Computed values

Ga1 O3 V1 in R32 | PET-OMat-S (machine-learned potential) | elastic stiffness c44: 71.49 GPa | highest Γ-point phonon frequency of the simulation cell: 617.8 cm-1
LaScBr4Cl2 in Pm | GGA-PBEsol | static dielectric constant: 9.5